Simulation summary

Cr(110)/w-AlN(0001)/Cr(110) capacitor in short circuit, monodomain ferroelectric 8 cation layers thick, bcc Cr strained to be commensurate with it, sharp interfaces | r²SCAN+rVV10 (remark: the same calculation in HSE06 missed its lab check) | electron SBH at the interface on the tail side of the polarization vector 2.15 eV | n-type Schottky barrier with polarisation pointing towards the interface 2.97 eV | hole injection barrier at the electrode from which the polarization points away 2.80 eV | hole barrier Φh at the interface with positive bound polarization charge 1.98 eV
Pt(111)/w-Al₀.₆₇Sc₀.₃₃N(0001)/Pt(111) capacitor in short circuit, 8 cation planes thick, ordered alloy with zigzag chains of the rarer cation, fcc Pt strained to fit the film, abrupt single-domain model, with 1/3 N removed and 1/3 O added for each outermost cation at its top interface, polarized away from the top interface | PBEsol on r²SCAN+rVV10 geometries (remark: the same calculation in HSE06 missed its lab check) | electron SBH at the interface on the tail side of the polarization vector 1.70 eV | n-type Schottky barrier with polarisation pointing towards the interface 1.87 eV | hole injection barrier at the electrode from which the polarization points away 1.16 eV | hole barrier Φh at the interface with positive bound polarization charge 0.99 eV
polar Pca2_1 Hf₀.₅Zr₀.₅O₂(001) slab between the (110) faces of two molybdenum electrodes shorted together, 8 cation planes thick, ordered alloy, bcc Mo strained to fit the film, abrupt single-domain model, polarization counted from cubic fluorite, with Ta in place of all the outermost cations and 1/2 O added for each outermost cation at its top interface, polarized toward the top interface | TASK on r²SCAN+rVV10 geometries (remark: the same calculation in HSE06 missed its lab check) | electron SBH at the interface on the tail side of the polarization vector 1.95 eV | n-type Schottky barrier with polarisation pointing towards the interface 1.56 eV | hole injection barrier at the electrode from which the polarization points away 3.39 eV | hole barrier Φh at the interface with positive bound polarization charge 3.78 eV
tetragonal P4mm PbTiO₃(001) slab between two Ru-terminated RuAl(001) contacts held at the same potential, 17 cation layers, TiO₂-terminated, CsCl-type RuAl strained to match the film, abrupt interfaces, single domain | HSE06 band edges on the r²SCAN+rVV10 line-up (remark: this method missed its lab check; the electrode is strained by up to 8.0%; carriers spilled into the film in r2SCAN+rVV10, so barriers and fields reflect a pinned band edge, not the interface) | electron SBH at the interface on the tail side of the polarization vector 1.13 eV | n-type Schottky barrier with polarisation pointing towards the interface 0.17 eV | hole injection barrier at the electrode from which the polarization points away 1.78 eV | hole barrier Φh at the interface with positive bound polarization charge 2.73 eV